Computed values

rev-vdW-DF2 predicts that NBN(ads) on Ru(0001) (remark: this method missed its lab check) has an E_form (ref. NH3(g), BH3(g), H2(g)) of -1.18 eV.